## InGaZnO4 (amorphous, low density, 5.53 g/cm³), In atom (neighbours O at 2.07, 2.14, 2.17 and 2.30 Å; H at 1.82 Å; nearest metal Ga at 2.96 Å; 1.82 Å from the defect) at an O vacancy holding one H (charge +1; as H on metal; the missing O was bonded to 2 In and 1 Ga; nearest metals In at 2.1 Å, In at 2.2 Å, Ga at 2.9 Å, Zn at 3.8 Å and Zn at 4.1 Å)
LAK on r2SCAN geometries results
remark: such values missed their lab check, which had only other elements; a learned potential made the glass
¹¹⁵In quadrupole coupling C_Q (eQV_zz/h): 284 MHz
electric field gradient asymmetry parameter: 0.09